DFT results

Task: estimate the DFT (r2SCAN) result for Mg4Pt5Cu in P4/mmm.
Answer: volume 15.0 A^3/atom

Task: estimate the DFT (PBEsol) result for K2SnF6 in P-3m1.
Answer: volume 15.5 A^3/atom

Task: estimate the DFT (r2SCAN) result for ordered Hf0.5Ti0.5ZrO in Pm.
Answer: volume 14.9 A^3/atom

Q: What does PET-MAD-S 1.6 (machine-learned potential) give for CsRbCu2F6 in I422?
A: The volume is 15.3 A^3/atom.